evGW0@PBEsol gives K₄PdP₂S₈ in P-1, triclinic a calculated E_g^dir of 3.683 eV.